Calculated properties

PBEsol+DMFT gives GaIrRuTi (F-43m) a highest long-lived on-site d-electron moment in the paramagnetic (PM) phase of 0.050 μ_B and a maximum short-time (τ = 0) d-shell moment of 1.498 μ_B.
PBEsol+DMFT predicts that full-Heusler Co2FeSi (-3.6% axial strain along [001] at fixed cross-section) has a highest long-lived on-site d-electron moment in the paramagnetic (PM) phase of 2.447 μ_B and a maximum short-time (τ = 0) d-shell moment of 2.671 μ_B.
PBEsol+DMFT gives AlCuRh2 (P4/mmm) a highest long-lived on-site d-electron moment in the paramagnetic (PM) phase of 0.127 μ_B, a maximum short-time (τ = 0) d-shell moment of 1.154 μ_B and a quasiparticle mass enhancement of 1.170.
PBEsol+DMFT gives Fe2TaZr (P4/mmm) a highest long-lived on-site d-electron moment in the paramagnetic (PM) phase of 0.608 μ_B, a maximum short-time (τ = 0) d-shell moment of 1.792 μ_B and a quasiparticle mass enhancement of 1.904.
PBEsol+DMFT predicts that HfPd2Al (I4/mmm) has a highest long-lived on-site d-electron moment in the paramagnetic (PM) phase of 0.020 μ_B, a maximum short-time (τ = 0) d-shell moment of 0.786 μ_B and a quasiparticle mass enhancement of 1.014.
PBEsol+DMFT gives TaW2Cr (Imm2) a highest long-lived on-site d-electron moment in the paramagnetic (PM) phase of 0.147 μ_B, a maximum short-time (τ = 0) d-shell moment of 1.892 μ_B and a quasiparticle mass enhancement of 1.090.
PBEsol+DMFT gives Br5Cs2MoO (I4mm) a highest long-lived on-site d-electron moment in the paramagnetic (PM) phase of 0.938 μ_B and a maximum short-time (τ = 0) d-shell moment of 1.762 μ_B.
PBEsol+DMFT predicts that PdSn (P63/mmc) has a highest long-lived on-site d-electron moment in the paramagnetic (PM) phase of 0.021 μ_B, a maximum short-time (τ = 0) d-shell moment of 0.712 μ_B and a quasiparticle mass enhancement of 1.020.